Task: estimate the B3LYP-D4/C-PCM result for TS2 for cleavage of the Al–N bond of the AlN model cluster Al(NH₂)₂(NH₃)-NHAl(NH₂)₂(NH₃) by HF in water (3 further explicit waters, etchant at 1 mol/L, a path on which the metal first binds the new group; at this point: Al-N breaks).
Answer: Al-N distance (bond to the leaving group) 2.819 Å and magnitude of the imaginary frequency 177 cm-1